r2SCAN meta-GGA predicts that SrCdF4 [Cmc21] has a maximum phonon frequency at Γ (simulation cell) of 472.5 cm⁻¹.
HSEsol gives cubic ZnAgRuV [F-43m] a cell volume per atom of 14.2 Å3/atom.
r2SCAN meta-GGA predicts that tetragonal Pt4Ti2HfSb4 [I-42m] (remark: doubtful) has a hole effective mass (harmonic mean over directions) of 1.005 mₑ.
HSE06 hybrid DFT predicts that CdGaSbSe [R3m] has a ΔH_f of -0.50 eV atom⁻¹.
r2SCAN+SOC predicts that Ti3HfCN3 [P4mm] has a cell volume per atom of 10.3 Å3/atom.
vdW-DF-cx predicts that monoclinic Th3Se3H3IBr2 [Cm] (remark: doubtful: it includes the strain energy of another functional's geometry) has a ΔH_f of -1.48 eV atom⁻¹.
r2SCAN+rVV10 predicts that alpha-germanium(II) sulfide (shear strain of +1.5% between the [010] and [100] directions) has a frequency of the lowest Γ-point optical mode (negative values denote imaginary frequencies) of 43.82 cm⁻¹.
AM05 predicts that CsMgAgS2 [Cmme] (+3% biaxial strain in the (010) plane) has an elastic strain energy of 7.040 meV atom⁻¹ and an average in-plane stress (σ_xx + σ_yy)/2 (tensile > 0) of 1.304 GPa.